{"formula": "K4InBr4Cl", "sg": "I4/m", "xc": "vdW-DF2", "harmonic average of the effective mass of holes over crystal directions [m₀]": 1.302}
{"formula": "PdSi7O16", "sg": "P1", "case": "far pair", "xc": "PBEsol", "cell spin magnetic moment [μ_B]": 4, "largest on-site spin moment [μ_B]": 0.725}
{"formula": "SrAg2S2", "sg": "P-3m1", "case": "(0001) surface, 13.8 Å film", "xc": "HISS+SOC", "calculated bandgap [eV]": 2.3}
{"formula": "SrCaCu2P2", "sg": "P-3m1", "case": "(11-20) surface, 8.0 Å film", "xc": "HISS", "remark": "doubtful: this k-mesh is coarse for a metal", "E_vac − E_CBM [eV]": 2.3}